Simulation summary

| Formula | System | Theory | Remark | Result |
|---|---|---|---|---|
| gas-phase protolysis Sc(Me-amd)Cp2 + N2H4 → Sc(Me-amd)(NH2NH)Cp + CpH | Me-amd: N,N'-dimethylacetamidinate | ωB97X-D3(BJ) | - | Sc-N distance (new bond in the first product) 2.00 Å; Sc-N Mayer bond order (new bond in the first product) 1.15; Hirshfeld charge on the Sc in the first product 0.46 e; H-C distance (new bond in the second product) 1.11 Å; H-C Mayer bond order (new bond in the second product) 0.92 |
| the aqueous cleavage of the Si-C bond of Si(OSiH3)2(OH)-CH3 (a cluster model of a low-k organosilicate) by HF with H3O⁺ | 3 further explicit waters, etchant at 1 mol/L, its parts already together, associative path | LC-ωPBE-D3(BJ)/SMD//B3LYP-D4 | this method missed its lab check | Gibbs energy barrier at 25 °C (largest rise from the reactants or any minimum reached first) 166.2 kJ/mol; log10 of the Eyring rate per bond in s⁻¹ (25 °C, 1 mol/L of preassociated etchant) -16.3 |